Mo (molybdenum) (Im-3m, no. 229), pair of substitutional silver (replacing molybdenum) and interstitial oxygen atoms, 108-site supercell, pair distance 2.11 Å, no shared host neighbors, O coordinated to 5 Mo; DFT (r2SCAN); minimum O-Mo distance: 1.92 Å